otherwise Cl-covered Si(001)-2×1 with rebonded SB steps, reaction CH3* + H* → CH4(g) (recombinative desorption) at two neighbouring rebonded atoms at a step's foot (Si-CH3 and Ge-H), 4.73 nm² cell by HSE06-D3(BJ)//r2SCAN+rVV10 (remark: r2SCAN+rVV10 missed its lab check on barriers) -> activation barrier 2.67 eV, reverse barrier (from the adsorbed products) 1.00 eV
aqueous half-reaction [Co(NH3)2(H2O)4]³⁺ + e⁻ ⇌ [Co(NH3)2(H2O)4]²⁺ by PBE0-D3(BJ)/SMD//B3LYP-D4 with 12 explicit outer waters (remark: the method's mean absolute error on like measurements is 0.19 V) -> standard reduction potential vs SHE 1.56 V
surface reaction CH2NH2_ads → CH2NH_ads + H_ads on single-crystal Ir(111) by rev-vdW-DF2 -> N-H distance in the transition state (breaking bond) 1.61 Å, magnitude of the transition state's imaginary frequency (rigid slab) 926 cm-1, net Bader charge on the adsorbate in the transition state -0.16 e, zero-point correction to the forward barrier -0.24 eV
a-InZnO (In:Zn = 1:2), O atom (bonded to 2 In and 2 Zn; 3.39 Å from the defect) at interstitial H (charge -1; as H on metal; nearest metals In at 1.9 Å, In at 1.9 Å, In at 3.1 Å, Zn at 3.1 Å and Zn at 3.2 Å) by r²SCAN (remark: not checked against measurements; a learned potential made the glass; usually not the lowest form at this charge; without the cell's charged background, about 0.2 eV higher per unit of positive charge; with the core hole its sign may differ) -> initial-state O 1s binding-energy shift (relative to its element's mean in the defect-free film) 0.24 eV, initial-state O 1s binding-energy shift (relative to the same atom without the defect) 0.01 eV
splitting of surface-bound N2H4 into 2 surface-bound NH2 fragments on molybdenum(110) with a pre-existing bromine coverage of 6.2 atoms per nm², 1.12 nm² cell by optB88-vdW//rev-vdW-DF2 (remark: the same calculation in rev-vdW-DF2 missed its lab check on clean surfaces' barriers) -> activation barrier from the adsorbed reactant 0.50 eV, reverse activation barrier from the separately adsorbed products 3.10 eV, energy of the transition state less that on the clean surface, both relative to the gas 0.43 eV
aqueous oxidation of the Si-Si bond of Si(SiH3)(PH2)(OH)-SiH3 (a cluster model of silicon with phosphorus) by peracetic acid, 3 further explicit waters, etchant at 1 mol/L, multistep oxidation by LC-ωPBE-D3(BJ)/SMD//B3LYP-D4 (remark: this method missed its lab check) -> Gibbs energy barrier at 25 °C (largest rise from the reactants or any minimum reached first) 106.2 kJ/mol, log10 of the Eyring rate per bond in s⁻¹ (25 °C, 1 mol/L of etchant) -5.8
α-cristobalite SiO2(101) with 4.9 single silanols per nm², C atom (in a molecule with no bond to the surface; bonded to 3 H and C; one of 3 alike) of intact adsorbed NEt3, coverage 0.61 per nm² by r2SCAN+rVV10 -> bond length C-H 1.09 Å, bond length C-C 1.52 Å, height above the adsorbate-free surface's top heavy atom 1.4 Å
monoclinic HfO2 (space group P21/c), Mn migration by the interstitial mechanism, path: the lowest for long-range travel within one plane, charge +3 by HSE06 (remark: a rival form or path lies close; the supercell may bias an open shell's anisotropy; not checked against measurements) -> slope of the migration barrier with tensile biaxial strain in the (001) plane -65 meV/%, slope of the migration barrier with tensile strain under uniaxial stress along [100] -69 meV/%
amorphous InGaZnO4 of low density (4.75 g/cm³), In atom (bonded to 5 O; 3.35 Å from the defect) at an O vacancy (charge +2; the missing O was bonded to 1 In, 1 Ga and 1 Zn; nearest metals Ga at 2.1 Å, In at 2.5 Å, Zn at 2.5 Å, In at 3.3 Å and Ga at 3.4 Å) by r²SCAN (remark: such values missed their lab check, which had only other elements; a learned potential made the glass) -> quadrupole coupling C_Q of ¹¹⁵In -140 MHz, field-gradient asymmetry η 0.46
elementary step SiH2N(C(CH3)(NCH3))(CH3)* → SiH2* + Me-amd* over Si-terminated IrSi(011) in the b < a < c setting, Me-amd: N,N'-dimethylacetamidinate by RPBE//rev-vdW-DF2 -> activation barrier from the adsorbed reactant 0.88 eV
the gas-phase addition MoOCl3 + SiH4 → Mo(SiH3)(OH)Cl3 by ωB97X-D3(BJ) -> Hirshfeld charge on the Mo in the product 0.61 e
gaseous NiF(dmamp), name: (1-dimethylamino-2-methyl-2-propoxo)fluoronickel by ωB97M-V//ωB97X-D3(BJ) (remark: spin-contaminated) -> Ni 3d share of the orbital emptied by vertical ionization 27 %, N 2p share of the orbital emptied by vertical ionization 26 %, O 2p share of the orbital emptied by vertical ionization 25 %, H 1s share of the orbital emptied by vertical ionization 6 %, F 2p share of the orbital emptied by vertical ionization 5 %, root-mean-square radius of the orbital emptied by vertical ionization 1.8 Å